Computed values

Sc8P3S4 (space group C2/m), neutral missing sulfur atom (site 3 of 3), supercell of 30 atoms / r2SCAN meta-GGA / mean outward displacement of first-shell atoms from the defect site 0.031 Å / maximum change in position of a host atom 0.043 Å
HfTaNi6 (space group P-6m2), neutral missing nickel atom (site 1 of 2), supercell of 24 atoms / r2SCAN meta-GGA / mean outward displacement of first-shell atoms from the defect site -0.010 Å / maximum change in position of a host atom 0.130 Å